Computed values

F-doped asymmetric (10 -6 -4 1)/(8 -6 -2 -9) grain boundary (70°) in hcp Ru, lowest-energy decoration found, 1.99 solute atoms per nm² by r²SCAN (remark: the solute changed the boundary's structure) => d_min(F-Ru) 2.06 Å, average Bader charge of the F solute atoms -0.69 e, ⟨V_Voronoi⟩ of solute F 15.5 Å³